{"compound": "ordered PbS0.25Se0.75", "space_group": "P4/mmm, #123", "system": "-3% uniaxial strain along [001]", "method": "DFT (PBE)", "lowest zone-centre optic mode frequency (negative when imaginary) [1/cm]": -39.57}
{"compound": "Au2CuSn3", "space_group": "P6_3/mmc, #194", "method": "DFT (PBEsol)", "atomic volume [Å^3/atom]": 21}
{"compound": "MoZrSe4", "space_group": "P-6m2, #187", "system": "+2% biaxial strain in the (0001) plane", "method": "rev-vdW-DF2", "lowest zone-centre optic mode frequency (negative when imaginary) [1/cm]": 20.66}
{"compound": "simple cubic Sb", "method": "WC+SOC", "density of states N(E) averaged over approximately EF ± 0.2 eV [states/eV per atom]": 0.482, "Fermi-surface average of vF [10⁵ m/s]": 15.48}